First-principles data

* bare α-Al2O3(0001), surface Al atom (bonded to 3 O, and to N of the adsorbate; 0.3 Å above the adsorbate-free surface's top heavy atom; one of 3 alike) beside intact adsorbed Zr(NEtMe)4, coverage 0.73 per nm²: HSE06 ΔSCF on r2SCAN+rVV10 geometries (remark: its lab check passed, but had no case like this) XPS chemical shift of Al 2p3/2 from the substrate component -0.64 eV
* bare RuAl(110), surface Al atom (bonded to 6 Ru and 3 Al, and to Ta of the adsorbate; 0.1 Å below the adsorbate-free surface's top heavy atom) beside reacted Ta(NMe2)5 (split into C8H24N4Ta (on Al and Ru), C2H5N (on Al and Ru) and H (on Ru)), coverage 1.00 per nm²: RPBE ΔSCF on r2SCAN+rVV10 geometries (remark: its lab check passed, but had no case like this; other products may be lower) XPS chemical shift of Al 2p3/2 from the substrate component 0.11 eV
* clean amorphous InGaZnO$_{4}$ surface, Al atom (bonded to O and 2 C, and to O of the surface) of intact adsorbed AlMe2(OiPr), coverage 0.86 × 10¹⁴ cm⁻²: HSE06 ΔSCF on r2SCAN+rVV10 geometries (remark: not checked against measurements; one small patch, and a learned potential made the glass) Al 2p3/2 CLS (ref. Al bonded to O and 2 C in gas-phase DMAI) -0.89 eV
* AlN(10-10) with 1 ML of NH$_{2}$ on Al and 1 ML of H on N (1 ML = one per top-layer atom of that element), Al atom (in C3H9AlNO; bonded to O and N, and to 2 N of the surface) of the adsorbed product of the step N-AlMe(OiPr)* + NH3 → N-Al(NH2)(OiPr)* + CH4 (earlier: AlMe2(OiPr) monomer binds at N-H and loses Me as CH4), coverage 1.08 × 10¹⁴ cm⁻²: PBEsol ΔSCF on r2SCAN+rVV10 geometries (remark: its lab check passed, but had no case like this; the product may have lower forms) XPS chemical shift of Al 2p3/2 from the substrate component 0.29 eV
* pristine NiAl(110), surface Al atom (bonded to 6 Ni and 4 Al, and to Br of the adsorbate; level with the adsorbate-free surface's top heavy atom) beside reacted HBr (split into Br (on Al and Ni) and H (on Ni)), coverage 1.08 × 10¹⁴ cm⁻²: RPBE ΔSCF on r2SCAN+rVV10 geometries (remark: its lab check passed, but had no case like this; other products may be lower) XPS chemical shift of Al 2p3/2 from the substrate component 0.38 eV
* low-cristobalite SiO$_{2}$ (101) facet terminated by single silanols at 4.9/nm², Al atom (in AlClH2N; bonded to N and Cl, and to 2 O of the surface) of the adsorbed product of the step O-AlCl2* + NH3 → O-AlCl(NH2)* + HCl (earlier: AlCl3 monomer binds at O-H and loses Cl as HCl), coverage 0.61 × 10¹⁴ cm⁻²: HSE06 ΔSCF on r2SCAN+rVV10 geometries (remark: not checked against measurements; the product may have lower forms) XPS chemical shift of Al 2p3/2 vs. Al bonded to 3 Cl in AlCl$_{3}$(g) -2.09 eV
* pristine p(2×2)-reconstructed Si(100) with buckled dimers, Al atom (bonded to 3 C, and to Si of the surface) of intact adsorbed AlEt3, coverage 0.85 × 10¹⁴ cm⁻²: HSE06 ΔSCF on r2SCAN+rVV10 geometries (remark: not checked against measurements; at best metastable, as a reacted form is lower) Al 2p3/2 core-level shift relative to Al bonded to 3 C in gas-phase AlEt3 -2.40 eV
* bare Mo(110), Al atom (bonded to 3 C, and to 3 Mo of the surface) of intact adsorbed AlEt3, coverage 0.89 per nm²: r2SCAN ΔSCF on r2SCAN+rVV10 geometries (remark: not checked against measurements; at best metastable, as a reacted form is lower) core-level Al 2p3/2 binding-energy shift (relative to Al bonded to 3 C in gaseous AlEt3, after adding the adsorbate-free surface's work function) -2.29 eV, initial-state part of the Al 2p3/2 shift (relative to Al bonded to 3 C in gaseous AlEt3, after adding the adsorbate-free surface's work function) 0.63 eV, final-state (screening) part of the Al 2p3/2 shift (relative to Al bonded to 3 C in gaseous AlEt3, after adding the adsorbate-free surface's work function) -2.92 eV
* (0001) face of ruthenium with 25% of its hcp hollows filled by oxygen in a 2×2 superstructure, Al atom (bonded to O and 2 C, and to O of the surface) of intact adsorbed AlMe2(OiPr), coverage 0.99 × 10¹⁴ cm⁻²: RPBE ΔSCF on r2SCAN+rVV10 geometries (remark: not checked against measurements) core-level Al 2p3/2 binding-energy shift (relative to Al bonded to O and 2 C in gaseous AlMe2(OiPr), after adding the adsorbate-free surface's work function) -1.65 eV